DFT results

1. abstraction reaction HfCl4 + H → HfCl3 + HCl in the gas phase: transition-state theory with Eckart tunneling on PW6B95-D3(BJ)//ωB97X-D3(BJ) (remark: not checked against measurements; strong spin-orbit coupling is left out) log10 k_HPL at 100 °C (k in cm³/molecule/s) -19.8, log10 k_HPL at 200 °C (k in cm³/molecule/s) -17.6, log10 k_HPL at 300 °C (k in cm³/molecule/s) -16.2, log10 k_HPL at 400 °C (k in cm³/molecule/s) -15.2
2. gas-phase dissociative ionization e⁻ + AlMe2(NMe2) → AlMe2 + NMe2⁺ + 2 e⁻: r²SCAN-D4//ωB97X-D3(BJ) (remark: not checked against measurements; a ground state's spin is unsure; the ion is taken intact, though it has a lower isomer) thermodynamic threshold energy at 0 K 12.39 eV
3. As2Se3 (space group C2/m), H at an interstitial site (H_i): DD-RSH-CAM (remark: a lower state may be missing; this method missed its lab check) highest stable charge state 1 e, lowest stable charge state -1 e
4. CaF2 (space group Fm-3m), interstitial Ru: r²SCAN with HSE06 band edges (remark: a lower state may be missing; an unsure finite-size correction) zero-phonon line energy E_ZPL for capture of an electron by the defect with charge +2 5.41 eV, Franck-Condon shift d_FC for capture of an electron by a center of charge +2 2.12 eV, mean energy of the phonons coupled to electron capture by a center of charge +2 53 meV, lower bound to the Huang-Rhys S factor for electron capture at a centre in charge state +2 40.0, classical ΔE_b for nonradiative electron capture at charge +2 1.27 eV, spectral width of the emission at T = 300 K (e⁻ capture, initial q = +2) 0.90 eV
5. Al3Ti (space group I4/mmm), F on Al's site, the 2b Al site, D022 structure: r²SCAN + defect scattering theory (remark: not checked against measurements) average residual resistivity per at.% over crystal directions, dilute limit 23.6 μΩ cm per at.%, dilute-limit defect resistivity per at.% for current along a 16.2 μΩ cm per at.%, dilute-limit defect resistivity per at.% for current along c 38.5 μΩ cm per at.%
6. one Mo atom on free-standing pristine monolayer 1T-PtSe2: HSE06+rVV10 on r²SCAN+rVV10 geometries (remark: the same calculation in r2SCAN+rVV10 missed its lab check; may not be converged) E_b at the lowest-energy site, relative to the free atom (positive = bound) 3.55 eV, energy at the penetration transition state, referenced to the free atom -1.47 eV
7. SrAuCd (space group Pnma), r2SCAN structure, axes b < a < c: r²SCAN average Fermi velocity 6.17 ×10⁵ m/s
8. Si36O75H6 model of amorphous SiO2 with a 1:6 OH-to-Si ratio, reaction Si-OH + H2 → Si-H + H2O of one molecule with one Si-OH bond, at one 1.62 Å bond picked as typical, with the attacked Si bonded to 4 O, and the leaving O to 1 H and 1 Si at an angle of 124° to the bond: rev-vdW-DF2 on r²SCAN+rVV10 geometries (remark: barely checked against measurements; the glass is a bond-switching model; probably about 0.2 eV too low, to judge by coupled cluster on molecules) E_TS (vs. free gas + empty glass) 2.22 eV, E_act with respect to the molecule's most favorable state next to the bond 2.13 eV
9. (O2)_i in amorphous In–Ga–Zn–O (In:Ga:Zn = 3:1:1), at a site beside a void where it rests at charge 0 as a triplet O2 molecule, with O bonded to no metal, and O bonded to In at 2.61 Å: r²SCAN (remark: a learned potential made the glass; not checked against measurements, and a related check on crystals missed; one site in one model; in a larger cell the conduction band may take its electrons) (0/-) CTL below the CBM 0.16 eV, (-/2-) CTL below the CBM -0.19 eV
10. a free-standing (101) film of 8 cation layers cut from polar orthorhombic (Pca21) ZrO2, polar axis c, at -3% biaxial strain, bare, faces named by its polarization as cut: HSE06 on r²SCAN+rVV10 geometries (remark: not checked against measurements; the film left that phase as it relaxed, and what it became depends on the search) (E_slab − N·E_bulk)/(2A), with E_bulk at the same strain as the slab 1.564 J m-2, energy relative to the unstrained bulk monoclinic (P21/c) phase 560.6 meV per cation, difference in vacuum energy level, positively poled face minus negatively poled face 0.00 eV
11. MgO, P at an interstitial site (P_i), charge +3, no free-carrier scattering, 1e20 defects/cm³: HSE06 (partly with r²SCAN force constants) + T-matrix and Boltzmann transport (remark: the same calculation in r2SCAN missed its lab check on dopants that give free carriers; the defect's scattering is probably a little low) lattice thermal conductivity κ_L at 300 K with the defect modeled as a massless force-constant perturbation 31.3 W m⁻¹ K⁻¹
12. NH2/NH-terminated β-Si3N4(0001) (6.0 NH2 nm⁻², 6.0 NH nm⁻²), band of the rock of NH2 bonded to Si (3 modes per cell) at the reacting site before the step N-H* + Hf(OMe)4 → N-Hf(OMe)3* + MeOH, 1.5 nm² cell: r²SCAN+rVV10 (remark: such values missed their lab check in r2SCAN+rVV10; less sure, as it couples to atoms that were held) harmonic wavenumber of the lowest mode in the band 871 1/cm, position of the band's highest-lying mode in the harmonic approximation 899 1/cm, harmonic frequency ω seen with the IR field perpendicular to the surface plane 895 1/cm, harmonic wavenumber ν̃ probed by an in-plane electric field 890 1/cm
13. Al at the Σ3 (110) twist grain boundary in bcc Mo, substituting on the most open Mo site, one solute atom per 0.84 nm²: r²SCAN (remark: this method missed its lab check) E_seg vs. substitutional solute in bulk Mo (E_seg < 0: segregation favored) 0.15 eV
14. Ti2SnC MAX phase, averaged over orientations, single crystal with fully diffuse surfaces: r²SCAN + a Boltzmann size-effect model (remark: not checked against measurements; its bulk resistivity comes from a calculation that missed its lab check) square-wire resistivity at 295 K and 5 nm linewidth 50.0 μΩ cm, square-wire resistivity at 295 K and 10 nm linewidth 32.8 μΩ cm, square-wire resistivity at 295 K and 20 nm linewidth 24.2 μΩ cm, square-wire resistivity at 295 K and 50 nm linewidth 19.3 μΩ cm
15. clean m-HfO2(001), Ti atom (in Cl3Ti; bonded to 3 Cl, and to 2 O of the surface) of reacted TiCl4 (split into Cl3Ti (on Hf and O) and Cl (on Hf)), coverage 0.95 per nm²: PBEsol ΔSCF on r²SCAN+rVV10 geometries (remark: not checked against measurements; the surface is metastable, as it has a lower form; other products may be lower; less sure, as electrons probably drifted into a level that the hole pulls down; less sure for a transition metal in a compound) Ti 2p3/2 XPS peak shift in binding energy, referenced to Ti with 4 bonded Cl neighbours in TiCl4 vapour -1.62 eV
16. gas-phase reaction AuMe(CO) → AuMe + CO: PBE0-D3(BJ) r(Au-C), leaving ligand, reactant geometry 1.930 Å, total Wiberg-Mayer bond order to the leaving ligand 0.70, relaxed force constant of the bond that breaks 251 N/m, sum of Bader atomic charges over the leaving ligand in the reactant 0.02 e, vertical electronic dissociation energy (unrelaxed fragments) 155 kJ/mol
17. 12.5 cat.% Gd + 6.25 cat.% Ti co-doped tetragonal HfO2 (P42/nmc) with compensating O vacancies on 3.12% of O sites, stress-free, one quasi-random Hf26Gd4Ti2O62 cell: r²SCAN+rVV10 (remark: this method missed its lab check; the polar phase is strongly distorted; the tetragonal cell is distorted, and is tetragonal only on average; nearer to cubic than to tetragonal) relative energy with respect to the ferroelectric Pca2_1 phase -32.4 meV per formula unit
18. product complex for the gas-phase abstraction reaction TiCl4 + SiCl3 → TiCl3 + SiCl4, doublet: PW6B95-D3(BJ)//ωB97X-D3(BJ) (remark: not checked against measurements) H − H(separated reactants) at 298 K -112.4 kJ/mol
19. the product complex of the gas-phase protolysis Pt(acac)2 + HCl → Pt(acac)Cl + Hacac, singlet; Hacac: acetylacetone (enol), acac: acetylacetonate: ωB97X-D3(BJ) H-O internuclear distance for the bond formed in going from reactants to products 1.00 Å, MBO(H–O) for the bond formed during the reaction 0.86
20. amorphous Al2O3 surface bearing 7.2 OH groups per nm², 1-hexyne adsorbed, 1.11 nm² cell, gas at 10 Pa: transition-state theory on optB88-vdW//r²SCAN+rVV10 (remark: not checked against measurements; includes a surface proton's move; one patch of a glass that a learned potential made; the slab has a lower form) log10 of the equilibrium site occupancy (fraction of sites) by the intact molecule at 250 °C, neglecting reactions -4.4
21. bare Ru(0001), reaction [C4H9S]* + Ru(EtCp)2 → EtCp* + [C4H9S]Ru(EtCp) (Ru(EtCp)2 = bis(ethylcyclopentadienyl)ruthenium) at a full inhibitor layer of butanethiol (bound by BuSH → C4H9S* + ½ H2; 5.7 per nm²), less one molecule per cell,, 1.57 nm² cell: optB88-vdW//r²SCAN+rVV10 (remark: not checked against measurements; an inhibitor lifts off the surface, over an unknown barrier; includes a rearrangement of the surface; its electronic state is in doubt; the top may be a constrained point on the way into the layer) E_TS − E(separated reactants) 2.02 eV
22. tetragonal P42/nmc ZrO2 with Al substituting 6.25% of the cation sites and F substituting 3.12% of the anion sites, stress-free, one quasi-random Zr30Al2O62F2 cell: r²SCAN+rVV10 (remark: this method missed its lab check) mean strain-clamped static permittivity, electronic plus ionic 39.1, smallest principal static relative permittivity, strain-clamped 19.1, median principal value of the static relative permittivity tensor, constant strain 48.1, maximum principal static dielectric constant, strain-clamped 50.2
23. Si(100)-(2×1), with one F on each dimer atom, etch step (*Ge)2(*SiF)SiF → the surface without it + SiF2(g) (SiF2 leaving, with its neighbour's F; Ge in place of two of the site's Si neighbours), 1.18 nm² cell: RPBE//r²SCAN+rVV10 (remark: r2SCAN+rVV10 missed its lab check on desorption; for the first to leave a perfect terrace) reaction energy including product desorption 3.26 eV
24. LuPd2Si2 (space group I4/mmm): PBEsol lattice parameter along the a axis 4.0428 Å, c 9.9268 Å